Simulation summary

1. rhombohedral Ra₂Cd₆As₅ (space group R3̄m): r²SCAN+rVV10 net moment 0.00 μB/atom